With DFT-HSE06, we obtain for SrGa₂Se₄ (strontium selenogallate) (Cccm, No. 66) a theoretical minimum direct band gap of 2.90 eV.

With r2SCAN+rVV10, we obtain for TlInSiS4 (I222) a theoretical band gap E_g of 2.83 eV.

With DFT-r2SCAN, we obtain for K₂BaTa₂O₇ (I4/mmm, No. 139) a low-frequency dielectric constant of 40.0.

Calculations on TiIrSn₄ (P4/nbm, No. 125) with DFT-PBEsol (remark: the magnetic order is undecided) yield a net magnetic moment μ of 0.09 Bohr magnetons per atom.

Calculations on Mg₃Ga (Pm-3m, No. 221) with DFT-PBEsol yield an electron-phonon-coupling-weighted log-average phonon energy of 13.5 meV, a defect-free London length λ_L of 30 nm, a clean-limit coherence length of 1411 nm and a λ⟨ω²⟩ of 142 meV².

Calculations on norsethite barium magnesium carbonate (R-3c, No. 167) with DFT-r2SCAN yield a density of 3.83 g cm⁻³, an energy above the convex hull of competing phases of 1 meV atom⁻¹ and an E_coh per atom of 5.93 eV/atom. In experiments on BaMg(CO3)2 (norsethite, R32), the density is 3.838 g/cm³ (298 K, X-ray).

With r2SCAN+rVV10, we obtain for simple cubic barium bismuthate a net magnetic moment μ of 0.00 Bohr magnetons per atom.

With phonons alone in r2SCAN, at 300 K, we obtain for LiGa (P4/mmm, No. 123) a r2SCAN electron mean free path at 300 K of 8.9 nm.

With r2SCAN+rVV10, we obtain for tetragonal platinum(II) oxide a density of 13.76 g cm⁻³, an energy above the convex hull of competing phases of 108 meV atom⁻¹, an E_coh per atom of 4.90 eV/atom and a N(E_F) of 0.12 per eV per atom. Measurements on it find a density of 14.1 g/cm³ (tetragonal, 298 K).

Calculations on ZrBeAs (P4/nmm, No. 129) with DFT-r2SCAN yield a net magnetic moment μ of 0.00 Bohr magnetons per atom.

With r2SCAN, from the optical spectrum, we obtain for CaPt2O4 (P42/mmc) a plasma frequency of the Drude term of 2.99 eV.

With DFT-HSE06, we obtain for Ca₆La₆O₃(BO₃)₈ (P-62m, No. 189) a theoretical minimum direct band gap of 6.87 eV.

With DFT-r2SCAN, we obtain for Ag2ZnSiO4 (P2/c) a net magnetic moment μ of 0.00 Bohr magnetons per atom.

With DFT-r2SCAN, we obtain for NaTiO(AsO₄) (Pna2₁, No. 33) a theoretical minimum direct band gap of 3.77 eV.

With DFT-r2SCAN, we obtain for Tb2Mg3Si3O12 (Iba2) a density of 5.16 g cm⁻³ and an energy above the convex hull of competing phases of 9 meV atom⁻¹.

With DFT-PBEsol, we obtain for YNiSi (I4₁md, No. 109) an average volume per atom of 17.6 Å³ per atom.

With HSE06, of the electrons alone, at long wavelengths, we obtain for NaN3 (Immm) a birefringence of 0.441 and a refractive index n of 1.489. When NaN3 (R-3m) is measured, the size of the birefringence is 0.36 (at 589 nm) and the refractive index is 1.52 (along c).

Calculations on Pb3Te2Se (P-3m1) with DFT-HSE06 yield a theoretical minimum direct band gap of 1.01 eV.

Calculations on CuAu-ordered GaAlAs2 (P-4m2) with DFT-r2SCAN yield an ε_∞ of 9.66.

With DFT-r2SCAN, we obtain for ThBC (Cmcm) an E_form of -0.53 eV/atom.

With DFT-r2SCAN, we obtain for MgIrBi (F-43m, No. 216) a net magnetic moment μ of 0.00 Bohr magnetons per atom.

With DFT-r2SCAN, we obtain for CaYPS (P4/mmm, No. 123) a net magnetic moment μ of 0.00 Bohr magnetons per atom.

Calculations on KNbCl6 (R-3) with r2SCAN+rVV10 yield a density of 2.52 g cm⁻³, an energy above the convex hull of competing phases of 27 meV atom⁻¹ and an E_coh per atom of 3.72 eV/atom.

Calculations on Pb₂TeI₂ (P-3m1, No. 164) (carriers: electrons) with a thermal average over PBEsol's bands (fitted to HSE06's, with spin-orbit coupling) yield an electron conductivity effective mass (HSE06) of 0.138 mₑ.

Calculations on SrSn₂ (P6₃/mmc, No. 194) with linear response in PBEsol yield an EPC constant λ of 0.57.

Calculations on Li2HgAl (P4/mmm) with DFT-PBEsol yield an average volume per atom of 16.0 Å³ per atom.

With DD-r2SCANH with spin-orbit coupling, we obtain for AgSbS₂ (silver antimony sulfide) (Cmc2₁, No. 36) a DD-r2SCANH minimum direct gap minus fundamental gap of 0.36 eV.

With r2SCAN+rVV10, we obtain for Rb₂LiSbCl₆ (Fm-3m, No. 225) a ¹²¹Sb Mössbauer quadrupole coupling of 0.00 mm/s.

Calculations on Y2NbRu3 (Cmmm) with DFT-r2SCAN yield a density of 8.70 g cm⁻³, an energy above the convex hull of competing phases of 0 meV atom⁻¹, an E_coh per atom of 5.95 eV/atom and a N(E_F) of 0.30 per eV per atom.

Calculations on BiZn2O2(PO4) (Pnma) with HSE06, on the structure from r2SCAN, of the electrons alone, at long wavelengths yield a HSE06 birefringence of 0.119 and a n_HSE06 of 1.901.

Calculations on Pr3Pt2 (R-3) with r2SCAN+rVV10 yield a largest principal plasma frequency of 2.11 eV and a difference between the maximum and minimum plasma frequencies of 0.00 eV.

Calculations on Th2Bi (I4/mcm) with DFT-r2SCAN yield an E_form of -0.46 eV/atom.